Computed values

With DFT (r2SCAN), we obtain for tetragonal Sr2HfSnO6 in I4/m, tetragonal (remark: doubtful) a hole mass (harmonic mean over directions) of 2.053 m_e.